DFT results

GeSi₃O₈ in Cmmm, #65 (-3% biaxial strain in the (010) plane) was studied in DFT (PBE), where its lowest Γ-point phonon frequency excluding acoustic modes (imaginary reported as negative) equals 173.8 cm⁻¹.
Within DFT (PBEsol), Cs₂PdI₆ in I4/mmm, #139 (+1% biaxial strain in the (001) plane, other dimensions held) is found to have a lowest Γ-point phonon frequency excluding acoustic modes (imaginary reported as negative) of 13.55 cm⁻¹.
MgZnO₂ in P-4m2, #115 (-0.75% biaxial strain in the (001) plane) was studied in DFT (PBE), where its lowest Γ-point phonon frequency excluding acoustic modes (imaginary reported as negative) equals 177.4 cm⁻¹ and its relative permittivity εr (electronic contribution, averaged over directions) equals 3.761.
Within DFT (PBEsol), Pb₄TeSe₃ in Pm-3m, #221 (-3.6% uniaxial strain along [111], other dimensions held) is found to have a lowest Γ-point phonon frequency excluding acoustic modes (imaginary reported as negative) of 17.21 cm⁻¹.